DFT results

AgHg2Ga (space group R3m) by DFT (r2SCAN) -> atomic volume 20.7 Å³ per atom
IrIn2 (space group C2/m), +1.5% biaxial strain parallel to (001) by DFT (r2SCAN) -> atomic volume 20.5 Å³ per atom